Simulation summary

Within r2SCAN meta-GGA, amorphous W–Ta–Si–B (50 at.% W, 15 at.% Ta, 8 at.% Si and 27 at.% B) (remark: a learned potential made the glass) is found to have a mass density (ρ) of 15.19 g/cm³, a mean coordination number (MCN) of 11.5, a bond length averaged over all bonds of 2.682 Å and a formation energy per atom of 0.00305 eV per atom.

amorphous Al63Sr31Si6 oxide was studied in r2SCAN+rVV10 (remark: a learned potential made the glass), where its mass density (ρ) equals 3.473 g/cm³, its Young modulus equals 90.0 GPa, its mean cation coordination number equals 4.98, its bond length averaged over all bonds equals 2.126 Å and its formation energy per atom equals -3.25 eV per atom.

amorphous As50Te50 was studied in r2SCAN+rVV10 (remark: a learned potential made the glass), where its mass density (ρ) equals 5.349 g/cm³, its Young modulus equals 20.0 GPa, its mean coordination number (MCN) equals 2.55, its bond length averaged over all bonds equals 2.633 Å and its formation energy per atom equals 0.122 eV per atom.

Within r2SCAN meta-GGA, amorphous Ag5Se55Te40 (remark: a learned potential made the glass) is found to have a static relative permittivity ε_r of 29.0.

Within r2SCAN with HSE06's shift, amorphous silicon-carbon-nitrogen (83 at.% Si, 12 at.% C and 5 at.% N, mass density 2.417 g cm⁻³) (remark: a learned potential made the glass; this method failed a lab check: refractive index) is found to have a n at 633 nm of 3.896.

Within r2SCAN meta-GGA, amorphous La0.64Zr0.36Ox (remark: a learned potential made the glass) is found to have a static relative permittivity ε_r of 27.0.

Within r2SCAN meta-GGA, amorphous Fe–Ni–B (84 at.% Fe, 6 at.% Ni and 10 at.% B) (remark: a learned potential made the glass) is found to have a mass density (ρ) of 7.567 g/cm³, a mean coordination number (MCN) of 12.4, a bond length averaged over all bonds of 2.526 Å and a formation energy per atom of 0.0794 eV per atom.

amorphous Ge49S27Se24 was studied in r2SCAN with HSE06's shift (remark: a learned potential made the glass; this method failed a lab check: Tauc gap, between like materials), where its calculated Tauc gap equals 1.07 eV.

amorphous Zr0.6Bi0.31Hf0.09Ox was studied in r2SCAN+rVV10 (remark: a learned potential made the glass), where its mass density (ρ) equals 6.887 g/cm³, its Young modulus equals 108 GPa, its mean cation coordination number equals 6.09, its bond length averaged over all bonds equals 2.179 Å and its formation energy per atom equals -3.01 eV per atom.

amorphous As–Se–S (5 at.% As, 90 at.% Se and 5 at.% S) was studied in r2SCAN with HSE06's shift (remark: a learned potential made the glass), where its n at 1550 nm equals 2.675.

Within r2SCAN with HSE06's shift, amorphous Ti0.73Bi0.27Ox (remark: a learned potential made the glass) is found to have a calculated Tauc gap of 3.71 eV and a n at 633 nm of 2.436.

Within r2SCAN with HSE06's shift, amorphous As23In11Te39Se27 (remark: a learned potential made the glass; this method failed a lab check: Tauc gap, between like materials) is found to have a calculated Tauc gap of 0.834 eV.

amorphous Ta0.5Ti0.3La0.2Ox was studied in r2SCAN meta-GGA (remark: a learned potential made the glass), where its static relative permittivity ε_r equals 24.6.

amorphous Ge–Te–S (42 at.% Ge, 20 at.% Te and 38 at.% S) was studied in r2SCAN+rVV10 (remark: a learned potential made the glass), where its mass density (ρ) equals 4.033 g/cm³, its Young modulus equals 22.5 GPa, its mean coordination number (MCN) equals 2.82, its bond length averaged over all bonds equals 2.422 Å and its formation energy per atom equals -0.127 eV per atom.

Within r2SCAN meta-GGA, amorphous Ge–Sb–Se–S (12 at.% Ge, 26 at.% Sb, 13 at.% Se and 49 at.% S) (remark: a learned potential made the glass) is found to have a static relative permittivity ε_r of 14.0.

amorphous Si0.5K0.28P0.16B0.06Ox was studied in r2SCAN+rVV10 (remark: a learned potential made the glass), where its mass density (ρ) equals 2.290 g/cm³, its Young modulus equals 37.5 GPa, its mean cation coordination number equals 4.75, its bond length averaged over all bonds equals 2.095 Å and its formation energy per atom equals -2.73 eV per atom.